Calculated properties

Calculations on VTaC<sub>2</sub> (P4/mmm) with LDA yield a DOS near E<sub>F</sub> (about ±0.2 eV) of 0.492 states/eV per atom and a Fermi-surface average of v<sub>F</sub> of 5.298 10⁵ m/s.
Calculations on Cd<sub>4</sub>Se<sub>3</sub>S (Pm-3m) with revPBE (remark: doubtful: it includes the strain energy of another functional's geometry) yield a ΔE<sub>mix</sub> vs. Fm-3m CdS and Fm-3m CdSe of 10.79 meV/atom.
With LDA, we obtain for neutral P<sub>Fe</sub> in a sheet of FePS<sub>3</sub> (30-atom host supercell) an electron work function of 4.5 eV.
With PBEsol, we obtain for the hexagonal TaSi<sub>2</sub>(0001) surface (13.1 Å thick) a DOS near E<sub>F</sub> (about ±0.2 eV) of 0.638 states/eV per atom.
With PBEsol, we obtain for WO<sub>3</sub> (P4/nmm) an E<sub>f</sub> of -2.2 eV/atom. Experimentally, WO3 (P21/c) has a formation enthalpy of -836.8 kJ/mol (298 K, summed from stepwise oxidation enthalpies).
With LDA, we obtain for S substituting for Br in a sheet of Y2C2IBr (1 in 4) a DOS near E<sub>F</sub> (about ±0.4 eV) of 0.239 states/eV per atom.
With PBEsol, we obtain for O substituting for N (site 3 of 4) in TaW2N3 (P-6m2) (16.7% O) a unit-cell edge length a of 2.870 Å, a c of 19.16 Å, an average bond length at the dopant site (6 nearest neighbors) of 2.418 Å and a relative change in volume per atom of 10.71 %.
With PBEsol, we obtain for neutral Vac<sub>Co</sub> in Heusler AlCo<sub>2</sub>V (32-atom host supercell) a DOS near E<sub>F</sub> (about ±0.4 eV) of 0.747 states/eV per atom, a net spin magnetization integrated over the cell of 12.92 Bohr magnetons and a maximum site-projected spin moment of 0.971 Bohr magnetons.
Calculations on Li<sub>Cu</sub> in Al<sub>2</sub>CuMg (Cmcm) (25% Li doping) with r²SCAN yield a unit-cell edge length a of 4.037 Å, a b-axis lattice constant of 9.240 Å, a c of 7.073 Å, an average bond length at the dopant site (9 nearest neighbors) of 2.652 Å and a relative change in volume per atom of 1.935 %.
With PBEsol, we obtain for the VTaO<sub>5</sub>(010) surface (P2<sub>1</sub>/m) (5.6 Å thick) a surface energy γ of 0.6 J/m².
Calculations on a (110) film of InAs (about 11 Å thick) with SCAN yield an ionisation energy of 5.0 eV.
Calculations on the orthorhombic BaI<sub>2</sub>(001) surface (Pnma) (5.4 Å thick) with SevenNet-0+D3(BJ) (machine-learned potential) yield a surface energy γ of 0.2 J/m².
Calculations on ZrHfCl<sub>8</sub> (P-1) with rev-vdW-DF2 yield an E<sub>f</sub> of -2.0 eV/atom.
Calculations on the (010) surface of Ag2CuSn (P21/m) (6.8 Å film) with PBEsol yield an electron work function of 4.5 eV.
With rigid-ion Morse (force field), we obtain for the GeSiO<sub>4</sub>(110) surface (I4<sub>1</sub>md) (8.6 Å thick) a surface energy γ of 1.9 J/m².
Calculations on CsRb3F4 (Pm-3m) with r²SCAN yield a K<sub>0</sub> of 29 GPa.